Simulation summary

ice XI (H<sub>2</sub>O)
functional: r2SCAN+rVV10
electrons per atom (filled shells, H 1s): 0.4
band centre from the valence band top (filled shells, H 1s): -5.54 eV
electrons per atom (filled shells, O 2p): 5.0
band centre from the valence band top (filled shells, O 2p): -2.41 eV

Ir<sub>3</sub>MnSc<sub>2</sub> (space group P6<sub>3</sub>/mmc, #194)
functional: r²SCAN
energy of formation: -0.8 eV/atom

ThCe<sub>3</sub>Na<sub>3</sub>S<sub>8</sub> (space group R-3m, #166)
functional: r2SCAN+rVV10
nearest neighbours (Th–S): 2.78 Å
nearest neighbours (Ce–S): 2.86 Å
nearest neighbours (Na–S): 2.95 Å

CrBaO<sub>4</sub> (space group Pnma, #62)
functional: GW (G0W0@r2SCAN)
computed band gap: 5.3 eV
experiment: band gap 2.6 eV

Sn<sub>3</sub>Rh<sub>9</sub>Lu<sub>3</sub>Si<sub>2</sub> (space group P-62m, #189)
functional: r²SCAN
plasma frequency: 2.52 eV
rms Fermi velocity: 4.57 ×10⁵ m/s
resistivity times mean free path: 38.4 ×10⁻¹⁶ Ω m²
lowest plasma frequency: 1.51 eV
highest plasma frequency: 3.80 eV
resistivity times mean free path along best axis: 18.0 ×10⁻¹⁶ Ω m²

RbLa(SO4)2 (space group P2/c)
functional: r²SCAN
volume: 16 Å³/atom

Pd<sub>3</sub>Mg<sub>2</sub>Si (space group R-3m, #166)
functional: r²SCAN
remark: metallic, and in good metals electrons carry most of the heat
bulk over shear modulus: 2.21
longitudinal sound speed: 5.53 km/s
transverse sound speed: 2.94 km/s
mean sound speed: 3.29 km/s
Debye temperature: 388 K
minimum lattice thermal conductivity: 1.0 W/(m K)

AgSb<sub>5</sub> (space group Cmmm, #65)
functional: r2SCAN+rVV10
electrons per atom (filled shells, Ag 4d): 9.8
band centre from the Fermi level (filled shells, Ag 4d): -4.62 eV
electrons per atom (filled shells, Sb 5s): 1.8
band centre from the Fermi level (filled shells, Sb 5s): -9.21 eV
electrons per atom (filled shells, Sb 5p): 3.3
band centre from the Fermi level (filled shells, Sb 5p): -3.22 eV

Sn<sub>2</sub>AgYS<sub>4</sub> (space group P2/m, #10)
functional: r²SCAN
bulk over shear modulus: 2.44
longitudinal sound speed: 4.51 km/s
transverse sound speed: 2.32 km/s
mean sound speed: 2.60 km/s
Debye temperature: 272 K
minimum lattice thermal conductivity: 0.63 W/(m K)

IrLa<sub>2</sub>Ba (space group R-3m, #166)
functional: r²SCAN
states at Fermi level with spin-orbit coupling: 0.74 per eV per atom

NiAsSe (space group P2<sub>1</sub>3, #198)
functional: r²SCAN
wavelength (dip in reflectance): 530 nm
reflectance (dip in reflectance): 46 %

Mg2Zn3Ga (space group Cm)
functional: r²SCAN
mean Bader basin volume (Mg): 6.7 Å³
mean Bader basin volume (Zn): 21.7 Å³
mean Bader basin volume (Ga): 24.4 Å³